First-principles data

Pd-Tl compound Pd5Tl3 (space group Pmma, No. 51), neutral v_Pd, Pd-rich regime by r2SCAN meta-GGA -> formation energy 0.25 eV
zirconium niobium nitride Zr7Nb2N9 (space group Fm-3m, No. 225), neutral v_N, N-rich regime by r2SCAN meta-GGA -> formation energy 0.49 eV
magnesium titanium nitride MgTiN2 (space group Pmc2_1, No. 26), neutral v_N, N-rich regime by r2SCAN meta-GGA -> formation energy 3.21 eV
ZrCuSiAs-type AsLaOZn, neutral v_Zn, Zn-rich regime by r2SCAN meta-GGA -> formation energy 1.54 eV
TaNiPt (space group I4mm), neutral Ni vacancy, Ni-rich by r2SCAN meta-GGA -> formation energy 1.54 eV
Li7ScHf2N6 (space group P-31m), neutral N vacancy, N-rich by r2SCAN meta-GGA -> formation energy 4.60 eV
titanium tin oxide TiSn7O16 (space group Immm, No. 71), neutral v_O, O-rich regime by r2SCAN meta-GGA -> formation energy 4.38 eV
yttrium gallium vanadium oxide Y3Ga3V2O12 (space group Ia-3d, No. 230), neutral Va_Ga, Ga-rich regime by r2SCAN meta-GGA -> formation energy 2.14 eV
O6SnTe2 (space group Pa-3, No. 205), neutral v_O, O-rich regime by r2SCAN meta-GGA -> formation energy 3.14 eV
Cr2GeN (space group Cmcm, No. 63), neutral v_N, N-rich regime by r2SCAN meta-GGA -> formation energy 2.18 eV
BaKO6PdTa (space group F-43m, No. 216), neutral v_O, O-rich regime by r2SCAN+rVV10 -> formation energy 2.29 eV
zinc tin phosphide Zn2Sn5P8 (space group P-42m, No. 111), neutral v_Zn, Zn-rich regime by r2SCAN meta-GGA -> formation energy 3.33 eV
thallium rhodium ruthenium oxide Tl4RhRu3O14 (space group R-3m, No. 166), neutral v_O, O-rich regime by r2SCAN meta-GGA -> formation energy 0.52 eV
magnesium hafnium titanium oxide Mg2HfTiO6 (space group Ibca, No. 73), neutral v_O, O-rich regime by r2SCAN+U -> formation energy 5.98 eV
manganese iron vanadium nitride Mn15FeV4N20 (space group P-4, No. 81), neutral Va_N, N-rich regime by r2SCAN meta-GGA -> formation energy 1.67 eV
copper aluminum oxide CuAl3O6 (space group R3, No. 146), neutral v_O, O-rich regime by r2SCAN meta-GGA -> formation energy 2.04 eV
lead beryllium oxide PbBe3O4 (space group Ama2, No. 40), neutral v_O, O-rich regime by r2SCAN meta-GGA -> formation energy 5.76 eV
beryllium thorium nitride BeThN2 (space group P2_1/c, No. 14), neutral v_N, N-rich regime by r2SCAN meta-GGA -> formation energy 3.86 eV
calcium vanadium oxide Ca3VO4 (space group Pm-3m, No. 221), neutral Va_V, V-rich regime by r2SCAN+U -> formation energy 0.11 eV
SrCd2As2 (space group P-3m1), neutral Sr vacancy, Sr-rich by r2SCAN+rVV10 -> formation energy 4.49 eV
magnesium titanium molybdenum oxide Mg4TiMo3O12 (space group Cm, No. 8), neutral v_Ti, Ti-rich regime by r2SCAN meta-GGA -> formation energy 13.84 eV
Ag15Hg(AsO4)(SO4)3Te4 (space group R3), neutral Ag vacancy, Ag-rich by r2SCAN meta-GGA -> formation energy 0.96 eV
BiNaSTe (space group P2_1/m, No. 11), neutral v_Te, Te-rich regime by r2SCAN+rVV10 -> formation energy 1.83 eV
VSiO3 (space group R-3), neutral V vacancy, V-rich by r2SCAN+U -> formation energy 1.75 eV